## NaLi$_2$BrCl$_2$ (No. 36)
TASK results
calculated electronic band gap: 8.38 eV

## LiZn$_4$GaO$_6$ (No. 21)
HSE06 results
calculated electronic band gap: 3.12 eV

## LiGeSbTe$_3$ (No. 8)
HSE06 results
calculated electronic band gap: 0.20 eV

## LaN$_3$ (No. 12)
r2SCAN results
calculated electronic band gap: 0.00 eV